LaCo [R-3m]; r2SCAN meta-GGA; enthalpy of formation: 0.19 eV atom⁻¹
K2AgHgCl6 [P21/c]; r2SCAN+rVV10; calculated Eg^dir: 0.56 eV
KSc2PS2 [R-3m]; r2SCAN+rVV10; mass density: 2.88 g cm⁻³; cohesion energy: 5.08 eV atom⁻¹
Li5Zn6Sc3S13 [P3m1]; r2SCAN meta-GGA; mass density: 3.29 g cm⁻³; energy above the convex hull of competing phases: 24 meV per atom; cohesion energy: 3.97 eV atom⁻¹